r²SCAN+rVV10 predicts that a surface O atom (bonded to 2 H and 3 Mg; donating 2 H bonds to O; 0.3 Å above the adsorbate-free surface's top heavy atom) beside reacted acetylacetone (enol) (split into C5H7O2 (with no bond to the surface) and H (on O)) on MgO(111) (hydroxylated, bridging OH: 13.1 nm⁻²) (adsorbed at a surface density of 1.09 × 10¹⁴ per cm²) (remark: other products may be lower) has a shortest bond length O-H of 1.01 Å, a longest bond length O-H of 1.02 Å, a shortest bond length O-Mg of 2.17 Å, a longest bond length O-Mg of 2.34 Å and a shortest hydrogen-bond length from H to its acceptor (donated to O) of 1.54 Å. r²SCAN+rVV10 gives a surface O atom (bonded to 2 H and Zn; donating an H bond to F, donating an H bond to O; 0.6 Å above the adsorbate-free surface's top heavy atom) beside reacted ClF3 (split into ClF2 (on O and Zn) and F (on Zn)) on hydroxylated wz-ZnO(0001) (5.6 μ-OH nm⁻²) (adsorbed at a surface density of 0.92 × 10¹⁴ per cm²) (remark: the slab has an unscreened polarization field; other products may be lower) a shortest bond length O-H of 0.97 Å, a longest bond length O-H of 1.00 Å, a bond length O-Zn of 2.04 Å, a hydrogen-bond length from H to its acceptor (donated to F) of 1.75 Å and a hydrogen-bond length from H to its acceptor (donated to O) of 1.64 Å.